DFT results

formula	space group	case	functional	remark	result
low-density amorphous InGaZnO<sub>4</sub> (5.53 g/cm³)	-	In atom (bonded to 6 O; 3.75 Å from the defect) at interstitial H (charge -1; as H on metal; nearest metals In at 1.8 Å, In at 2.3 Å, Ga at 3.2 Å, Zn at 3.5 Å and Ga at 3.5 Å)	LAK on r2SCAN geometries	such values missed their lab check, which had only other elements; a learned potential made the glass; usually not the lowest form at this charge; the sign means little, as η is near 1	quadrupole coupling constant C_Q of ¹¹⁵In 209 MHz
rearranged form of amorphous SiO2 with OH, after adsorbing 2.8 HF per nm²	-	removal of one surface atom as SiF4(g), 1.45 nm² cell	r2SCAN+rVV10	not checked against measurements; a rebuilt layer, which a real surface needn't reach; an upper bound; one patch of a glass that a learned potential made	E<sub>rem</sub>, lowest value among the sites found, any ligands sourced from the surface 10.78 eV
reaction Ni(dmap)2* → Ni(CH3N(CH3)CH2C(CH3)O)(dmap)* + H* on Si-terminated NiSi2(111)	-	dmap: 1-dimethylamino-2-propoxide	r2SCAN+rVV10//rev-vdW-DF2	the same calculation in rev-vdW-DF2 missed its lab check; only an estimate, as no saddle converged	E<sub>a</sub> from the adsorbed reactant 0.41 eV; transition-state energy relative to the gas-phase reactant -1.31 eV
In-doped 4H-SiC (P6₃mc, 1.0×10²¹ cm⁻³, 2.08% of Si sites substituted)	-	ordered array of neutral impurities on hexagonal (h) sites, 4 nearest-neighbor C, pure host's r2SCAN lattice, local symmetry 3m, spin-orbit coupling neglected	HSE06 on r2SCAN geometries	not checked against measurements; another form is close in energy, and other methods may prefer it; its carriers are neither clearly free nor bound	shift upon doping of the lowest component of the split minority-spin CBM 0.021 eV; spectral weight, lowest split CBM level (minority spin) 28 %; minority-spin CB edge shift (doped − undoped), second-lowest split level 0.070 eV; spectral weight of the second-lowest CBM-derived level (minority spin) 57 %; shift on doping of the third-lowest level into which the conduction band edge splits (minority spin) 0.223 eV; spectral weight of the third-lowest level into which the conduction band edge splits (minority spin) 7 %
step with initial state cyclo[CH(O)CHCHCHCH]* and final state CHCHCHCHCHO* on Ir (111)	-	-	optB88-vdW//rev-vdW-DF2	not checked against measurements	surface reaction energy ΔE, each adsorbate in its own cell -0.09 eV
AlRu	Pm-3m	scandium on a ruthenium site at an antiphase domain boundary lying on (112), fault vector 1/2[11-1], slid laterally off the ideal configuration	r2SCAN meta-GGA	-	Bader charge on Sc at the site closest to the fault plane 1.41 e; nearest-neighbour distance of Sc at the site closest to the fault plane 2.558 Å; scandium Bader net charge away from the fault (bulk-like site) 1.40 e; Sc nearest-neighbour distance far from the fault plane 2.736 Å; relaxation volume far from the fault 8.8 Å³
the gas-phase reaction Al(CH3CH2CH2CH2)(CH3)2 → Al(C2H4)(CH3)2 + C2H5	-	-	a collision-limit estimate on PBE0-D3(BJ) with Lindemann falloff	not checked against measurements	log10 of the upper-bound rate coefficient in s⁻¹ (300 °C, 100 Pa N<sub>2</sub> buffer gas) -7.0
gaseous MoOCl(OH)	-	name: chloro(hydroxo)oxomolybdenum	B2GP-PLYP-D3(BJ)//ωB97X-D3(BJ)	not checked against measurements	IE_v 8.75 eV; adiabatic ionization energy (AIE) 8.45 eV; vertical electron affinity EA_v 1.39 eV; adiabatic electron affinity (AEA) 1.62 eV; vertical photodetachment energy of the anion 1.76 eV
YRu3B2	P6/mmm	r2SCAN structure	r2SCAN with spin–orbit coupling	-	G/A (ballistic) across (0001) 0.751 ×10¹⁵ S/m²; G/A (ballistic) across (10-10) 0.572 ×10¹⁵ S/m²; G/A (ballistic) across (11-20) 0.572 ×10¹⁵ S/m²; G/A (ballistic) across (10-11) 0.716 ×10¹⁵ S/m²
gas-phase abstraction reaction of H atoms with GeH<sub>4</sub> to give GeH<sub>3</sub> and H<sub>2</sub>	-	-	transition-state theory with Eckart tunneling on ωB97M-V//ωB97X-D3(BJ)	-	log10 k at 100 °C (high-pressure limit, k in cm³ molecule⁻¹ s⁻¹) -11.4; log10 k at 200 °C (high-pressure limit, k in cm³ molecule⁻¹ s⁻¹) -11.0; log10 k at 300 °C (high-pressure limit, k in cm³ molecule⁻¹ s⁻¹) -10.7; log10 k at 400 °C (high-pressure limit, k in cm³ molecule⁻¹ s⁻¹) -10.5
Pt_2 cluster on H-terminated 4H-SiC(0001) (one H per top-layer Si atom)	-	most stable structure found, including reactions with the surface	r2SCAN+rVV10	it reacts with the surface, and a lower structure may well be missing	shortest Pt-Pt internuclear distance in the cluster 2.61 Å; shortest adsorbate–H(surface) distance 1.55 Å; total Bader charge of the cluster -1.29 e; m<sub>s</sub> of the cluster (Hirshfeld, net) 0.0 μB; cluster adhesion energy referenced to the unrelaxed gas-phase cluster in its supported shape (positive means bound) 6.42 eV
self-trapped holes (a peroxide at charge +2) in amorphous In-Ga-Zn oxide (In:Ga:Zn = 1:2:1)	-	on atoms within a few Å of an O site at the top of the valence band, originally bonded to Zn at 1.89 Å, Zn at 1.92 Å, Zn at 1.94 Å, Fermi level at the conduction band minimum, against the perfect film	r2SCAN meta-GGA	a learned potential made the glass; not checked against measurements, and a related check on crystals missed; a single hole may be bound too weakly; one site in one model; the holes would rather be in the valence band	E<sub>form</sub>, charge state +1 1.82 eV
the gas-phase ion-pair formation e⁻ + MoCl3(NH2) → MoCl2(NH2)⁺ + Cl⁻ + e⁻	-	-	ωB97M-V//ωB97X-D3(BJ)	not checked against measurements	thermochemical threshold at 0 K 8.06 eV
beta-Ga2O3	C2/m	Tc on Ga's site, on the Ga site with 4 O neighbours at a mean 1.84 Å, net spin 1 μB at charge +3 and 2 μB at charge +2, in a metastable form at charge +2	HSE06 hybrid DFT	the host also self-traps holes; such energies were too low in their lab check	vertical photoionisation energy for hole release from charge state +3 2.17 eV
hydroxylated MgO(111), with 13.1 bridging OH per nm²	-	band of the antisymmetric C-H stretch of CH3 bonded to Si (6 modes per cell) at the reacting site after the step O-H* + SiMe3(NMe2) → O-SiMe3* + HNMe2, in-plane cell area of 0.9 nm²	DFT (PBEsol)	the product may have lower forms	bond length averaged over the stretching bonds 1.105 Å
pair of neutral Ne and K atoms in vacuum	-	lowest-lying state found, measured from the free-atom dissociation limit	scalar-relativistic r2SCAN	not checked against measurements	V(r = 0.9 Å) 69.89 eV; V(r = 1 Å) 48.92 eV; V(r = 1.1 Å) 35.17 eV; V(r = 1.2 Å) 25.19 eV; V(r = 1.3 Å) 17.69 eV; V(r = 1.4 Å) 12.18 eV
clean Si(111)-2×2 with adatoms	-	band of the Si-H stretch of SiH bonded to four Si (one mode per cell) at the reacting site after the step Si2H6(g) → Si2H5* + H* (at an adatom and the nearest rest atom (bare Si and bare Si)), in-plane cell area of 1.5 nm²	DFT (PBEsol)	the product may have lower forms	bond length averaged over the stretching bonds 1.512 Å
gas-phase dissociative electron attachment e⁻ + SiEtCl3 → SiEtCl2 + Cl⁻	-	-	ωB97M-V//ωB97X-D3(BJ)	not checked against measurements	thermochemical threshold at 0 K 1.30 eV
a-In–Ga–Zn–O with cation ratio In:Ga:Zn = 3:1:1	-	O atom (bonded to 3 In and 1 Zn at 2.01 to 2.27 Å), sample 2, generated by quenching, no defect introduced	LAK on r2SCAN geometries	such values missed their lab check; a learned potential made the glass	electric quadrupole coupling constant C_Q of the O-17 nucleus -1.39 MHz
substrate-free HfO<sub>2</sub> film 4 cation layers thick, cut parallel to the (111) plane of the non-polar Pbcn crystal	-	indexing cell: 4.9 × 5.7 × 5.2 Å, adsorbates: none	r2SCAN+rVV10	not checked against measurements; it may have no barrier to the lower form; only metastable	surface stress component parallel to the 7.15 Å lattice vector (positive = tensile) 1.71 N/m; surface stress component perpendicular to the 7.15 Å axis (positive in tension) 1.67 N/m; surface shear stress magnitude along the 7.15 Å cell vector 0.57 N/m
gas-phase reaction CuEt → CuH + C2H4	-	-	ωB97M(2)//PBE0-D3(BJ)	not checked against measurements	single-step barrier height in enthalpy at 298 K 168.0 kJ mol⁻¹
free-standing (01-11) film of 6 cation layers cut from hexagonal (P-3m1) La2O3	-	hkl for a 3.9 × 3.9 × 6.1 Å cell, 2×1 in-plane cell, +1 H<sub>2</sub>O per face per 55 Å²	one-shot HSE06 on r2SCAN+rVV10 orbitals and geometries	this method missed its lab check; sensitive to the arrangement of H; the k-mesh can miss a band edge	ionization energy from the bulk VBM averaged over both surfaces 6.06 eV
O-deficient monoclinic ZrO<sub>2</sub> (P21/c) with 1.56% of O sites vacant and uncompensated	-	coherent with the polar phase's (111) plane at 0% biaxial strain, in its own energetically preferred orientation, Zr<sub>32</sub>O<sub>63</sub> simulation cell	r2SCAN+rVV10	not checked against measurements; the monoclinic phase is strongly distorted	theoretical VBM–CBM gap (counting any defect levels) 1.71 eV
pseudomorphic monolayer of Nb on Mo(110)	-	-	DFT (PBEsol)	the added element's arrangement is assumed	E<sub>vac</sub> − E<sub>F</sub> 4.67 eV